{"formula": "bare CoSi2(111), ending in a Si-Co-Si trilayer", "case": "Si atom (bonded to 2 Cl, and to Co and Si of the surface) of intact adsorbed SiCl2, coverage 0.91 per nm²", "xc": "r²SCAN+rVV10", "Si–Cl bond length [Å]": 2.06, "bond length between adsorbate Si and surface Co [Å]": 2.19, "length of the Si–Si bond to the surface [Å]": 2.39, "height h above the top non-H atom of the adsorbate-free slab [Å]": 1.7}
{"formula": "2×1-reconstructed Si(100) slab with both atoms of every dimer singly Cl-terminated", "case": "surface Si atom (bonded to Cl and 2 Si, and to C of the adsorbate; 1.8 Å below the adsorbate-free surface's top heavy atom) beside reacted butanal (inserted into a surface Si-Si bond), coverage 0.85 per nm²", "xc": "r²SCAN+rVV10", "remark": "other products may be lower", "Si–Cl bond length [Å]": 2.05, "shortest Si-Si bond distance [Å]": 2.33, "d_max(Si–Si) [Å]": 2.37, "Si–C(ads) bond length [Å]": 1.89}